Calculated properties

Bi$_3$Te$_4$ [No. 166] by r²SCAN+D3(BJ) → lattice constant a 4.564 Å, cell parameter along the c axis 40.16 Å, ρ$_{calc}$ 7.820 g/cc, nearest-neighbor distance averaged over all atoms 3.108 Å, average spacing between adjacent layers 13.39 Å
Al$_4$GaAs$_4$Sb [No. 22] by HSE06 → lattice constant a 4.083 Å, cell parameter along the c axis 28.88 Å